Within PBEsol, β-copper pyrophosphate (remark: not the ground state) is found to have a density of states within about 0.4 eV of the Fermi level of 0.180 states/eV per atom, a spin polarisation near the Fermi level of -17.97 % and a largest spin moment on one atom of 0.599 μB.
Within PBE, Si4Ge2CSn (P3m1) (P3m1 order with 31% unlike pairs) is found to have a density of states within about 0.4 eV of the Fermi level of 0.177 states/eV per atom.
iron monophosphide (Pnma) (on the lattice of FeAs) was studied in PBE (remark: doubtful: the average over energy may be far from the value at the Fermi level itself, and can even change the other way), where its density of states within about 0.4 eV of the Fermi level equals 0.567 states/eV per atom.
Within PBE, CaCo6Ge3Si3 (P-6m2) (at 3 GPa) is found to have a density of states within about 0.4 eV of the Fermi level of 0.609 states/eV per atom.
Within LDA, In3Ag5O4 (C2/m) is found to have a density of states within about 0.4 eV of the Fermi level of 0.296 states/eV per atom.
molybdenum monocarbide (P3m1) was studied in LDA (remark: doubtful: the average over energy may be far from the value at the Fermi level itself, and can even change the other way), where its density of states within about 0.4 eV of the Fermi level equals 0.436 states/eV per atom.
TaWSe4 (C2/m) (-1.5% biaxial strain in the (100) plane) was studied in optB88-vdW (remark: doubtful), where its density of states within about 0.4 eV of the Fermi level equals 0.460 states/eV per atom.
Si3Ge7C2 (Cm) was studied in PBE, where its density of states within about 0.4 eV of the Fermi level equals 0.129 states/eV per atom.
CrTi2TaC4 (Cmmm) (+2% uniaxial strain along [001]) was studied in PBE, where its density of states within about 0.4 eV of the Fermi level equals 0.313 states/eV per atom, its largest spin moment on one atom equals 1.569 μB, its energy relative to the unstrained cell equals 5.360 meV/atom and its uniaxial stress, positive in tension equals 8.966 GPa.
Within PBE, CoNi2RhAl4 (Fmm2) is found to have a density of states within about 0.4 eV of the Fermi level of 0.508 states/eV per atom, a spin polarisation near the Fermi level of 0.10 % and a largest spin moment on one atom of 0.494 μB.
Within optB88-vdW, Ag9InBi2 (P-6m2) is found to have a density of states within about 0.4 eV of the Fermi level of 0.321 states/eV per atom.
Within SCAN, TaNb2N3 (C2/m) is found to have a density of states within about 0.4 eV of the Fermi level of 0.362 states/eV per atom.
HfTi2VO8 (Pmmm) was studied in PBEsol, where its density of states within about 0.4 eV of the Fermi level equals 0.236 states/eV per atom, its spin polarisation near the Fermi level equals 92.85 % and its largest spin moment on one atom equals 0.996 μB.
Within PBEsol, IrCS4 (P21/c) (+1.5% uniaxial strain along [100], other dimensions held) is found to have a density of states within about 0.4 eV of the Fermi level of 0.141 states/eV per atom, an energy relative to the unstrained cell of 1.724 meV/atom and a uniaxial stress, positive in tension of 2.152 GPa.
Within PBE+D3(BJ), La5Sb3 (P63/mcm) (remark: doubtful) is found to have a density of states within about 0.4 eV of the Fermi level of 0.927 states/eV per atom.
Ni5AuZn6 (Pmmm) (+1% biaxial strain in the (100) plane) was studied in r2SCAN, where its density of states within about 0.4 eV of the Fermi level equals 0.327 states/eV per atom.